SevenNet-l3i5 (machine-learned potential) predicts that SSb₂Sr₄ (space group I4/mmm) has a formation energy from the elements of -1.28 eV per atom. MACE-MPA-0 (machine-learned potential) gives Pb4Sn2STe5 (space group P3m1) a formation energy from the elements of -0.40 eV per atom. DFT (r2SCAN) predicts that Nb₄Rh₅V (space group P4/mmm) has a formation energy from the elements of -0.45 eV per atom. MS1 gives HfNi4S4 (space group I-42m) a formation energy from the elements of -0.38 eV per atom. DFT (LDA) gives Au3In2 (space group R-3m) a formation energy from the elements of -0.11 eV per atom. MACE-MPA-0 (machine-learned potential) predicts that HfPbSe₃ (space group Amm2) has a formation energy from the elements of -0.86 eV per atom. DFT-PBEsol predicts that Hf₃O₈Zr (space group R-3m) has a formation energy from the elements of -3.59 eV per atom. DFT (r2SCAN) predicts that TeZr (space group Fm-3m) has a formation energy from the elements of -0.61 eV per atom. WC gives O₆Pb₃Se (space group R-3) a formation energy from the elements of -0.95 eV per atom. DFT-PBEsol gives Ca₂N₂S (space group C2/c) a formation energy from the elements of -1.22 eV per atom. DFT (r2SCAN) gives GeMn₂Ru₄Si (space group P4/mmm) a formation energy from the elements of -0.45 eV per atom. SCAN predicts that HfS₆SnTa (space group P3m1) (remark: doubtful: it includes the strain energy of another functional's geometry) has a formation energy from the elements of -1.09 eV per atom. DFT (LDA) gives Ti3S4Te2 (space group P-3m1) (remark: doubtful: it includes the strain energy of another functional's geometry) a formation energy from the elements of -1.21 eV per atom. r2SCAN+rVV10 gives La₃MgN (space group Pmmm) (remark: doubtful: it includes the strain energy of another functional's geometry) a formation energy from the elements of -0.70 eV per atom. DFT-PBEsol gives Cu₂Ni₇ (space group P-62m) a formation energy from the elements of 0.09 eV per atom. hybrid DFT (HSE06) gives ZnCdAs8 (space group P-1) (remark: doubtful: it includes the strain energy of another functional's geometry) a formation energy from the elements of -0.07 eV per atom.